Simulation summary

HSE06 at r2SCAN's lattice gives a P-on-Ga antisite in zinc-blende GaP (defect with full tetrahedral symmetry, q = +1) (remark: the cell may be too small) an average distance between the defect P atom and 4 neighboring P atoms (64-site supercell, single k-point) of 2.311 angstrom.